Simulation summary

* NbZr3O8 (Pmmm): PBE (remark: doubtful) DOS within ~0.4 eV of EF 0.329 states/eV per atom
* rhombohedral CdBe4S5 (R3m): BLYP electron effective mass 0.62 mₑ
* Heusler YCu2In: PBE C44 43.71 GPa, ν (Hill average) 0.310, longitudinal wave speed cL in a polycrystal 4.242 km s⁻¹, polycrystalline transverse sound velocity 2.224 km s⁻¹, elastic-constant Debye temperature TD 279.7 K
* orthorhombic V2TaNbO8 (Immm), NM calculation: PBE unit-cell parameter a 5.882 Å, unit-cell edge length b 6.668 Å, c 6.745 Å, theoretical density 6.324 g/cc, mean nearest-neighbor separation 1.980 Å